Task: estimate the HSE06 on r²SCAN geometries result for an O atom (bonded to 2 In, 1 Ga and 1 Zn; to 1 In, 1 Ga and 1 Zn without the defect; 2.62 Å from the defect) at interstitial H (charge -1; as H on metal; nearest metals Ga at 1.5 Å, Ga at 2.8 Å, Zn at 3.0 Å, Ga at 3.1 Å and Zn at 3.7 Å) in amorphous InGaZnO4 of low density (5.24 g/cm³) (remark: such values missed their lab check; a learned potential made the glass; usually not the lowest form at this charge).
Answer: NQCC C_Q for ¹⁷O 0.91 MHz